First-principles data

At the DFT (PBEsol) level, Rh<sub>Ru</sub> in Y<sub>5</sub>Ru<sub>2</sub>O<sub>12</sub> (space group #12) (sublattice concentration 1/4) shows a total magnetization of the cell of 7 Bohr magnetons and a maximum site-projected spin moment of 1.434 Bohr magnetons.